Calculated properties

With r²SCAN, we obtain for AlAuB₄ in P6/mmm, No. 191 a density of states within about 0.2 eV of the Fermi level of 0.146 states/eV per atom.
Calculations on Sc₂InSe in R3̄m, No. 166 (uniaxial strain ε = -1.5% along [112̄0]) with GGA-PBEsol yield a density of states within about 0.2 eV of the Fermi level of 0.542 states/eV per atom, a mean Fermi velocity of 3.926 10⁵ m/s, an energy relative to the unstrained cell of 1.131 meV/atom and a uniaxial stress, positive in tension of -1.134 GPa.
With TM, we obtain for Ag₂CeN₂ in P3̄m1, No. 164 a density of states within about 0.2 eV of the Fermi level of 0.138 states/eV per atom.
Calculations on TiPtNi2Ge2 in P4mm with MN15-L yield a density of states within about 0.2 eV of the Fermi level of 0.991 states/eV per atom.
Calculations on InPd₆Te in P4/mmm, No. 123 with optB86b-vdW yield a density of states within about 0.2 eV of the Fermi level of 0.535 states/eV per atom.
With HISS, we obtain for CaIrNi in Imma, No. 74 (remark: doubtful: the k-mesh, or the interpolation on it, may be too coarse) a density of states within about 0.2 eV of the Fermi level of 0.349 states/eV per atom.
Calculations on rock-salt YSe in Fm-3m with r²SCAN yield a density of states within about 0.2 eV of the Fermi level of 0.492 states/eV per atom and a mean Fermi velocity of 8.566 10⁵ m/s.
With r²SCAN, we obtain for FeCo₄Cu₃ in Pmmm, No. 47 (+3% equibiaxial strain in (100)) a density of states within about 0.2 eV of the Fermi level of 0.547 states/eV per atom, a spin polarisation near the Fermi level of -56.64 % and a largest spin moment on one atom of 3.136 μB.
Calculations on RePd₅Sn in P4/mmm, No. 123 with r²SCAN (remark: doubtful: the cells may be in different spin or electronic states, so their differences needn't come from the stated change) yield a density of states within about 0.2 eV of the Fermi level of 0.908 states/eV per atom.
Calculations on Ir₂Cu₃Al₃ in P3m1, No. 156 (+1.5% equibiaxial strain in (0001)) with revTPSS yield a density of states within about 0.2 eV of the Fermi level of 0.311 states/eV per atom.
Calculations on HfTi₅Sn₂O in Cm, No. 8 with LAK yield a density of states within about 0.2 eV of the Fermi level of 0.772 states/eV per atom.
With AM05, we obtain for Ti₅Al₂C₃ in R3̄m, No. 166 (remark: doubtful) a density of states within about 0.2 eV of the Fermi level of 0.315 states/eV per atom.
Calculations on Cu2HfP2 in P-3m1 with optB88-vdW yield a density of states within about 0.2 eV of the Fermi level of 0.124 states/eV per atom.
Calculations on V₃PbC in Cmcm, No. 63 (external pressure of 4 GPa) with LDA yield a density of states within about 0.2 eV of the Fermi level of 0.703 states/eV per atom.
With r²SCAN, we obtain for BaPb in P1̄, No. 2 a density of states within about 0.2 eV of the Fermi level of 0.417 states/eV per atom, a shear modulus (Hill average) of 15.78 GPa, a Young's modulus (Hill average) of 39.50 GPa, a Poisson's ratio (Hill average) of 0.252, a longitudinal speed of sound in a polycrystal of 2.525 km/s and a transverse speed of sound in a polycrystal of 1.454 km/s.
With r²SCAN, we obtain for TiRh3 in Pm-3m (remark: doubtful: the k-mesh, or the interpolation on it, may be too coarse) a density of states within about 0.2 eV of the Fermi level of 0.864 states/eV per atom.